Calculated properties

Calculations on NaBiTi2O6 (C2/c) with r2SCAN (remark: doubtful) yield a hole effective mass (harmonic mean over directions) of 4.220 m₀. Calculations on Pb3S2Te (Immm, #71) with TPSS yield a hole effective mass (harmonic mean over directions) of 0.126 m₀. With WC, we obtain for SiO2 (Cc, #9) (strained +1.5% in shear between [010] and [001]) (remark: doubtful) a hole effective mass (harmonic mean over directions) of 2.901 m₀. Calculations on CaAl2S4 (I422, #97) (uniaxial strain ∥ [100]: +1.6%, transverse dimensions constant) with TASK (remark: doubtful) yield a hole effective mass (harmonic mean over directions) of 1.180 m₀. Calculations on Mg2CdHgTe4 (I-4, #82) ((001)-plane biaxial strain: +1.5%) with GLLB-SC yield a hole effective mass (harmonic mean over directions) of 0.376 m₀. Calculations on Ca2ZrTiN4 (P4mm, #99) with PBEsol yield a hole effective mass (harmonic mean over directions) of 0.481 m₀. With optB88-vdW, we obtain for Y2O2Te (I4/mmm, #139) ((110)-plane biaxial strain: +2%) a hole effective mass (harmonic mean over directions) of 0.448 m₀, an energy difference ΔE with respect to the unstrained lattice of 7.642 meV per atom and an average in-plane normal stress (+ tensile, − compressive) of 3.150 GPa. With PBEsol, we obtain for Al5Sb3Se3 (Pmm2, #25) (uniaxial strain ε = +2.4% along [010]) a hole effective mass (harmonic mean over directions) of 0.260 m₀, an energy difference ΔE with respect to the unstrained lattice of 3.217 meV per atom and a uniaxial stress σ (positive in tension) of 1.536 GPa. With r²SCAN+D4, we obtain for C6H8N2O2 (P21/c) (+2.4% biaxial strain in the (001) plane, other dimensions held) a hole effective mass (harmonic mean over directions) of 3.177 m₀. With MS-PBEl, we obtain for CaB2Se4 (Cccm, #66) (at the lattice parameters of CaB2S4) a hole effective mass (harmonic mean over directions) of 0.469 m₀. Calculations on Lu2CCl2 (R-3m) (+2% uniaxial strain along [1-100]) with r2SCAN yield a hole effective mass (harmonic mean over directions) of 1.003 m₀. Calculations on SiTe2 (P21/c, #14) with r2SCAN yield a hole effective mass (harmonic mean over directions) of 0.441 m₀.